## gas-phase dissociative ionization e⁻ + MeOCH2CH2OMe → CH2OMe⁺ + CH2OMe + 2 e⁻, parent molecule: 1,2-dimethoxyethane
CCSD(T)//ωB97X-D3(BJ) results
thermochemical threshold energy at 0 K: 10.46 eV

## the gas-phase dissociative electron attachment e⁻ + ZrF3Cl → ZrF2Cl + F⁻
B2GP-PLYP-D3(BJ)//ωB97X-D3(BJ) results
remark: not checked against measurements
thermochemical threshold energy at 0 K: 3.28 eV

## gas-phase electron-impact dissociative ionization e + ZnFI → ZnF⁺ + I + 2e
r2SCAN-D4//ωB97X-D3(BJ) results
remark: not checked against measurements
thermochemical threshold energy at 0 K: 12.89 eV

## gas-phase dissociative ionization e⁻ + CF3OCF=CF2 → CF3O⁺ (much stretched) + C2F3 + 2 e⁻, parent molecule: perfluoro(methyl vinyl ether)
CCSD(T)//ωB97X-D3(BJ) results
remark: DFT may falsely share the charge between the ion's pieces
thermochemical threshold energy at 0 K: 17.62 eV

## gas-phase dissociative ionization e⁻ + SnMe3(SiMe3) → SnMe2(SiMe3) + CH3⁺ + 2 e⁻
r2SCAN-D4//ωB97X-D3(BJ) results
remark: not checked against measurements
thermochemical threshold energy at 0 K: 12.74 eV

## gas-phase reaction e + SiFBr3 → SiFBr2 + Br⁺ + 2e
PBE0-D3(BJ)//ωB97X-D3(BJ) results
remark: not checked against measurements
thermochemical threshold energy at 0 K: 15.60 eV

## gas-phase dissociative electron attachment e⁻ + 1,3-C4H6 → CH2CHCCH2 + H⁻, parent molecule: 1,3-butadiene
r2SCAN-D4//ωB97X-D3(BJ) results
remark: not checked against measurements
thermochemical threshold energy at 0 K: 3.26 eV

## gas-phase reaction e + CH2FCF3 → CH2FCF2 + F⁺ + 2e, parent molecule: 1,1,1,2-tetrafluoroethane
r2SCAN-D4//ωB97X-D3(BJ) results
thermochemical threshold energy at 0 K: 22.73 eV

## gas-phase dissociative electron attachment e⁻ + Si(OH)(OEt)3 → Si(OH)(OEt)2⁻ + OEt
ωB97M-V//ωB97X-D3(BJ) results
remark: not checked against measurements; a structure keeps a stray imaginary mode
thermochemical threshold energy at 0 K: 3.78 eV

## the gas-phase dissociative electron attachment e⁻ + GaH3(C2H4) → GaH3⁻ + C2H4
r2SCAN-D4//ωB97X-D3(BJ) results
remark: not checked against measurements
thermochemical threshold energy at 0 K: -0.04 eV

## gas-phase ion-pair formation e⁻ + Fe(CO)3(CNMe) → Fe(CO)2(CNMe)⁻ + CO⁺ + e⁻, CNMe: methyl isocyanide
ωB97M-V//ωB97X-D3(BJ) results
remark: not checked against measurements; the double hybrid and the other functionals disagree; a ground state's spin is unsure; spin-contaminated
thermochemical threshold energy at 0 K: 14.51 eV

## gas-phase dissociative electron attachment e⁻ + Nb(NtBu)H → NbH⁻ + NtBu
B2GP-PLYP-D3(BJ)//ωB97X-D3(BJ) results
remark: not checked against measurements; a ground state's spin is unsure; spin-contaminated
thermochemical threshold energy at 0 K: 5.13 eV

## gas-phase dissociative ionization e⁻ + PhCF3 → C7H4F3 (SMILES FC(F)(F)c1[c]cccc1) + H⁺ + 2 e⁻, parent molecule: trifluoromethylbenzene
PBE0-D3(BJ)//ωB97X-D3(BJ) results
thermochemical threshold energy at 0 K: 18.35 eV

## gas-phase dissociative electron attachment e⁻ + GeH2(NCMe) → GeH(NCMe) + H⁻, NCMe: acetonitrile
CCSD(T)//ωB97X-D3(BJ) results
remark: not checked against measurements
thermochemical threshold energy at 0 K: 2.23 eV

## gas-phase dissociative electron attachment e⁻ + HfCpH → HfCp + H⁻
ωB97M-V//ωB97X-D3(BJ) results
remark: not checked against measurements; a ground state's spin is unsure; spin-contaminated; a structure keeps a stray imaginary mode
thermochemical threshold energy at 0 K: 2.34 eV

## gas-phase dissociative electron attachment e⁻ + (SiMeCl2)2 → CH3SiCl2SiCl2CH2⁻ + H, parent molecule: 1,1,2,2-tetrachloro-1,2-dimethyldisilane
r2SCAN-D4//ωB97X-D3(BJ) results
remark: not checked against measurements
thermochemical threshold energy at 0 K: 2.01 eV